Computed values

Ti8ON7 in Fm-3m / r2SCAN meta-GGA / modulus of rigidity: 186 GPa / E: 458 GPa
intermetallic Th₂Ni₂Hg in P4/mbm / r2SCAN meta-GGA / net magnetic moment μ: 0.00 μ_B/atom
strontium rhodium carbide (Sr₂RhC₂) in P3̄m1 / r2SCAN meta-GGA / B_0: 68 GPa
Ca₁₆N₈IF₇ in P1̄ / HSE06 hybrid DFT / net magnetic moment μ: 0.00 μ_B/atom
Hf3SnO8 in P2 / HSE06 hybrid DFT / calculated bandgap energy: 5.52 eV
silicon(IV) selenide in P2₁/c, scheme: MBD, parts: layers / HSE06 without dispersion (on r2SCAN+rVV10's structures) / HSE06 exfoliation energy without dispersion correction: -1.6 meV Å⁻²
strontium tantalum oxide (Sr₃Ta₂O₈) in C2/c, (110) facet / r2SCAN meta-GGA / ionization potential: 4.70 eV
intermetallic Ti₂Co₁₁ in R3̄m / r2SCAN meta-GGA / elongation of the equilibrium crystal shape: 1.05 / equilibrium morphology flatness: 1 / surface area fraction of the dominant form on the equilibrium crystal shape: 25 % / weighted surface energy of the Wulff shape: 2.19 J/m2 / formation energy of a 5 nm nanoparticle: 0.161 eV atom⁻¹ / sphericity of the Wulff shape: 0.96
BiMg2O2(AsO4) in Cmcm / r2SCAN+rVV10 / electron density-of-states effective mass: 2.14 mₑ / hole density-of-states effective mass: 7.16 mₑ / closest approach in energy of the next band to the lowest conduction band in the vicinity of the CBM: 0.96 eV / lightest principal electron mass: 0.44 mₑ / electron effective mass in the heaviest direction: 32.6 mₑ / absolute CBM offset between spin channels: 0.00 eV
VIr2Al8 in Immm, (123) surface / r2SCAN meta-GGA / surface energy γ: 1.66 J/m2
TiVGaN in P63mc / r2SCAN meta-GGA / modulus of rigidity: 124 GPa / E: 298 GPa
bismuth indium oxide (BiInO₄) in P2/c, ion: O, by: vacancy, directions: 3 / a learned potential (on structures that it relaxed and DFT didn't) / O vacancy migration barrier for 3D diffusion (machine-learning potential): 1.41 eV
bismuth oxysulphide in Pnnm, sulfur self-interstitial / r2SCAN, against HSE06's band edges / donor CTL below the CB minimum: 0.91 eV / depth of the defect's deepest level from the nearer band edge: 0.66 eV
intermetallic TbNi₃Cu₂ (101̄0) surface in P6/mmm / the study of adsorption in HSE06+D4 (starting from r2SCAN's structures) / E_ads(O) from HSE06+D4: -2.13 eV / E_ads(N) from HSE06+D4: -1.06 eV / HSE06-D4 adsorption energy of N relative to that of O: 1.06 eV
strontium zinc oxide (SrZn₄O₅) in P6₃mc / r2SCAN, averaged at 300 K, over all directions / mean hole effective mass m_h*: 2.08 mₑ
strontium tantalum oxide (Sr₄Ta₆O₁₉) in I23, (100) facet / band alignment (HSE06, as a correction to r2SCAN+rVV10) (remark: about 0.6 eV less on a face of like energy) / HSE06 minimum band offset relative to rutile TiO₂: -0.32 eV / hole barrier height from rutile TiO₂ (HSE06): -0.32 eV